Computed values

We ran DFT (PBE) on TaW4GeSi9 (#107) (+0.5% biaxial strain parallel to (001)) and found that its out-of-plane strain ε_⊥ for the (001) orientation is -0.191 %.

We ran r2SCAN meta-GGA on VWGe2Si2 (#123) (+1% biaxial strain parallel to (001)) and found that its out-of-plane strain ε_⊥ for the (001) orientation is -0.403 %.